Calculated properties

Within DFT (LDA), Au2InSnBiSb (P-4m2) is found to have a density of electronic states g(E) within roughly 0.4 eV on either side of the Fermi level of 0.447 states/eV per atom.
tetragonal In2SbN (P-4m2, tetragonal) was studied in vdW-DF-cx, where its density of electronic states g(E) within roughly 0.4 eV on either side of the Fermi level equals 0.465 states/eV per atom.
monoclinic ordered Ta0.75Nb0.25Ga (Cm, monoclinic) was studied in DFT-PBEsol, where its density of electronic states g(E) within roughly 0.4 eV on either side of the Fermi level equals 0.278 states/eV per atom, its arithmetic mean of the Voigt and Reuss shear moduli equals 79.62 GPa, its polycrystalline Young's modulus (Hill) equals 208.4 GPa, its highest phonon frequency at q = 0 for the cell used in the calculation equals 305.5 cm^-1, its ΔE_mix vs. Cmcm NbGa and Cmcm TaGa equals -1.603 meV per atom and its Poisson's ratio (Hill) equals 0.309.
Within r²SCAN+D3(BJ)-ATM, trigonal Nb2TiPtS8 (P3m1, trigonal) is found to have a density of electronic states g(E) within roughly 0.4 eV on either side of the Fermi level of 0.364 states/eV per atom.